First-principles data

Task: estimate the r²SCAN+rVV10 result for Li2RbSb (space group Pmmn).
Answer: hole mass (along a) 0.20 m_e, hole mass (along b) 0.75 m_e and hole mass (along c) 13 m_e

Task: estimate the r2SCAN result for BeCdS2 (space group Pna21).
Answer: mean Bader charge (Cd) 0.94 e, mean Bader charge (Be) 1.68 e and mean Bader charge (S) -1.31 e